Calculated properties

Formula & Space group & System & Method & Computed smallest direct gap [eV] \\
\hline
ordered In$_{0.25}$Ga$_{0.75}$Se & P3m1 & - & HSE06@PBE & 1.369 \\
ordered Ga$_{0.5}$Al$_{1.5}$S$_{3}$ & R3 & +1.6% (0001) biaxial strain, out-of-plane dimension fixed & PBEsol & 1.830 \\